DFT results

[HSE] a Si dangling bond (backed by three N) with Sb in place of the Si near the interface of Si3N4 on the polar faces of Al0.25Ga0.75N, 5.1 Å into the amorphous Si3N4 from interface 2, the N face, (000-1), of Al0.25Ga0.75N against Si3N4 (remark: one site in one model; this method missed its lab check): defect transition level (-1/-2) above E_V of Al0.25Ga0.75N = 3.58 eV
[HISS] Ga vacancy near the SiO2 interface on both polar faces of Al0.25Ga0.75N, IF 1, metal-face (0001) Al0.25Ga0.75N against SiO2, depth 3.2 Å in Al0.25Ga0.75N, NN: 4 N (remark: one site in one model; not converged with the cell's size; the same calculation in HSE06 missed its lab check): defect transition level (-2/-3) above E_V of Al0.25Ga0.75N = 3.44 eV
[TASK] near-interface Al vacancy in Al2O3/Al0.25Ga0.75N(0001), 0.8 Å into the Al0.25Ga0.75N from interface 1 (Ga-face (0001) Al0.25Ga0.75N against Al2O3), site bonded to 3 N + 1 O (remark: one site in one model; the same calculation in HSE06 missed its lab check): defect transition level (-1/-2) above E_V of Al0.25Ga0.75N = 1.30 eV, defect transition level (-2/-3) above E_V of Al0.25Ga0.75N = 1.88 eV